Simulation summary

* RbNbSe2 [P6_3/mmc]: DD-r2SCANH with spin-orbit coupling calculated band gap 1.23 eV
* CaY7SbSi3O20 [P1]: r²SCAN volume 13.7 Å³/atom
* Zn2BPN4 [Pc], Hf substituting for B: r2SCAN, against HSE06's band edges defect's donor level, below the conduction-band bottom 0.84 eV, defect's acceptor level, above the valence-band top 4.60 eV, defect's deepest level, from the nearer band edge 0.84 eV
* Ba2Mg4Ge3 [P-62m]: HSE06 calculated band gap 0.06 eV
* NaNbSe2 [P6_3/mmc]: r2SCAN+rVV10 shear modulus 47 GPa, Young's modulus 115 GPa
* Ba3TiO5 [I4/mcm]: r²SCAN formation energy -3.19 eV/atom
* NaBa4B3N6 [Im-3m]: HSE06 calculated least direct gap 3.73 eV, calculated band gap with spin-orbit coupling 3.12 eV
* Al38VN39 (001) [Cm]: r²SCAN surface energy 2.09 J/m2
* Mo3Ga3Si2As [C2], (20-1) surface: r2SCAN+rVV10 work function 4.52 eV
* ordered CdSnAs1.5P0.5 [C2]: r2SCAN+rVV10 calculated band gap 0.18 eV
* Li4FeNb3O12 [R3]: r²SCAN volume 10.1 Å³/atom
* Sr2CO4 [Pnma]: r²SCAN formation energy -2.55 eV/atom